Simulation summary

According to optB88-vdW, MgHfN$_2$ (#141) (uniaxial strain ∥ [100]: +3.6%) has a calculated bandgap energy of 0.80 eV.
At the r2SCAN+rVV10 level, TaNi$_6$Sn (#123) (+2% (110) biaxial strain) shows a calculated bandgap energy of 0.00 eV.
According to evGW@r2SCAN, ordered In$_{0.75}$Ga$_{0.25}$P$_{0.75}$As$_{0.25}$ (#8) (-1.2% (001) biaxial strain) has a calculated bandgap energy of 1.26 eV.
According to rev-vdW-DF2, tetragonal Ru₄NbWTi₂ (P4/mmm) has a calculated bandgap energy of 0.00 eV.